{"compound": "monoclinic Sc₈As₄S₃", "space_group": "C2/m", "system": "neutral As_S center (site 1 of 2), supercell of 30 atoms", "method": "r2SCAN+SOC", "density of states within about 0.4 eV of the Fermi level [states/eV per atom]": 0.388}
{"compound": "tetragonal Mn₃CoAl₄", "space_group": "P4/mmm", "method": "AM05", "density of states within about 0.4 eV of the Fermi level [states/eV per atom]": 0.560, "spin polarisation near the Fermi level [%]": -32.75, "largest spin moment on one atom [μB]": 2.431}
{"compound": "orthorhombic AlGa₃N₂PSb", "space_group": "Imm2", "method": "hybrid DFT (HSE06)", "density of states within about 0.4 eV of the Fermi level [states/eV per atom]": 0.104}
{"compound": "monoclinic Zr₅AlPb₂", "space_group": "C2/c", "system": "Sn_Al center, on 1 of 4 sublattice sites", "method": "DFT (r2SCAN)", "density of states within about 0.4 eV of the Fermi level [states/eV per atom]": 0.851}
{"compound": "tetragonal Ni₂TlSe₂", "space_group": "I4/mmm", "method": "DFT (LDA)", "density of states within about 0.4 eV of the Fermi level [states/eV per atom]": 0.963}
{"compound": "tetragonal CoPd₂", "space_group": "I4/mmm", "system": "neutral V_Pd center, supercell of 27 atoms", "method": "DFT (r2SCAN)", "density of states within about 0.4 eV of the Fermi level [states/eV per atom]": 0.748, "spin polarisation near the Fermi level [%]": -62.10, "net spin moment of the cell [μB]": 24.31, "largest spin moment on one atom [μB]": 2.276}
{"compound": "monoclinic Zr₂Ti₃Ni₂", "space_group": "C2/m", "system": "Co_Ni center, on 1 of 8 sublattice sites", "method": "DFT (r2SCAN)", "density of states within about 0.4 eV of the Fermi level [states/eV per atom]": 1.020}
{"compound": "Ti₂AlC MAX phase", "system": "F_C center, on 1 of 8 sublattice sites", "method": "DFT (r2SCAN)", "density of states within about 0.4 eV of the Fermi level [states/eV per atom]": 0.432}
{"compound": "Y5Ge3", "space_group": "P63/mcm", "system": "Au substituting for Ge, 1 in 12", "method": "DFT (r2SCAN)", "density of states within about 0.4 eV of the Fermi level [states/eV per atom]": 0.594}
{"compound": "monoclinic Mo₂Re₂S₅Te₃", "space_group": "Pm", "method": "DFT (r2SCAN)", "density of states within about 0.4 eV of the Fermi level [states/eV per atom]": 0.401}
{"compound": "hexagonal TiMoN₂", "space_group": "P6₃/mmc", "system": "W_Mo center, on 1 of 8 sublattice sites", "method": "DFT (r2SCAN)", "density of states within about 0.4 eV of the Fermi level [states/eV per atom]": 0.407}
{"compound": "monoclinic Zr₅Se₅O₃", "space_group": "Cm", "method": "BLYP", "density of states within about 0.4 eV of the Fermi level [states/eV per atom]": 0.323}
{"compound": "PdAu7", "space_group": "Fm-3m", "system": "Ag substituting for Au (next to 12 Au), 3.57% Ag", "method": "hybrid DFT (HSE06)", "remark": "doubtful: the k-mesh, or the interpolation on it, may be too coarse", "density of states within about 0.4 eV of the Fermi level [states/eV per atom]": 0.220}
{"compound": "tetragonal SrPd₄In₆", "space_group": "I4̄2m", "system": "Zn_Pd center, on 1 of 12 sublattice sites", "method": "optB88-vdW", "density of states within about 0.4 eV of the Fermi level [states/eV per atom]": 0.410}
{"compound": "cubic PtCu₃", "space_group": "Pm3̄m", "system": "Be_Pt center, on 1 of 8 sublattice sites", "method": "hybrid DFT (HSE06)", "remark": "doubtful", "density of states within about 0.4 eV of the Fermi level [states/eV per atom]": 0.197}
{"compound": "monoclinic TaW₃SSe₇", "space_group": "Cm", "system": "Te_Se center (site 4 of 7), 7.14% Te substitution", "method": "HSE06+D3(BJ)", "remark": "doubtful: the cells may differ in a second way, such as a distortion that only some of them made, so their differences needn't come from the stated change", "density of states within about 0.4 eV of the Fermi level [states/eV per atom]": 0.120}